Calculated properties

When a Ca–Hf defect pair (Ca(Al)–Hf(Al)) in α-Al2O3 (charge 0, atom: O with 2 Al at 1.84 to 1.86 Å, 1 Hf at 2.06 Å and 1 Ca at 2.36 Å, 2.1 Å from the defect) is calculated with DFT (r2SCAN), the ground-state partial charge on oxygen from Bader analysis is -1.53 e and the shift in the QTAIM atomic charge of O from its value in the defect-free crystal is 0.14 e.
We ran RPBE//rev-vdW-DF2 on bond scission in Ir(CH2CHCH2)(CO)3* to give Ir(CH2CHCH2)(CO)2* and CO* on Ir(111) with a pre-existing CH2CHCH2 adlayer of density 3.1 nm⁻² (slab area 1.61 × 10⁻¹⁴ cm² per cell) and found that its transition-state energy relative to the gas-phase reactant is 0.66 eV.
When a Ru atom occupying a Mg lattice site (Ru(Mg)) in MgAl2O4 spinel in Fd-3m is calculated with DD-RSH-CAM, the minimum Ru–O interatomic distance in charge state +1 is 2.00 angstrom, the Ru dopant offset from the lattice site at q = +1 is 0.00 angstrom, the minimum Ru–O interatomic distance in charge state 0 is 2.07 angstrom, the Ru dopant offset from the lattice site at q = 0 is 0.00 angstrom, the minimum Ru–O interatomic distance in charge state -1 is 2.13 angstrom and the Ru dopant offset from the lattice site at q = -1 is 0.00 angstrom.
We ran RPBE on a 5-atom Sb cluster on Ru(0001), with a quarter layer of O in hcp hollows (2×2) (lowest form found, unreacted with the surface) (remark: the same calculation in r2SCAN+rVV10 missed its lab check; rests on an intact structure that is metastable against reacting with the surface) and found that its fragmentation energy into adsorbed clusters of 3 and 2 atoms is -0.94 eV.